Compound & Symmetry & Theory & Intraband plasma frequency [eV] & Fermi velocity v_F (rms) [×10⁵ m/s] & ρλ [×10⁻¹⁶ Ω m²] & Minimum plasma frequency [eV] & Maximum plasma frequency [eV] & Best-axis ρλ [×10⁻¹⁶ Ω m²] \\
\hline
Sc₄Mg₃Cu & P4/mmm & DFT-r2SCAN & 3.62 & 3.86 & 15.8 & 2.33 & 4.11 & 12.9 \\
HfZr₁₂In₃ & P4/mmm & DFT-r2SCAN & 2.75 & 2.61 & 18.1 & 2.39 & 2.91 & 15.9 \\